Within r2SCAN+rVV10, the etch step (*Ge)2(*GeH)GeBr + HF(g) → (*Ge)2GeBrF + *GeH2 (HF breaking the Ge-Ge dimer bond) on Ge(100)-(2×1), with one H on each dimer atom (1.28 nm² cell) is found to have a length of the new germanium–fluorine bond in the reaction product of 1.77 Å and a length of the new germanium–hydrogen bond in the reaction product of 1.52 Å.

The etch step (*Ge)2(*SiH)Ge• + NF3(g) → (*Ge)2(*SiH)GeF + NF2(g) (the dangling bond taking F from NF3) on Si0.5Ge0.5(100)-(2×1), with one H on each dimer atom (1.22 nm² cell) was studied in r2SCAN+rVV10 (remark: one random arrangement of the alloy), where its length of the new germanium–fluorine bond in the reaction product equals 1.77 Å.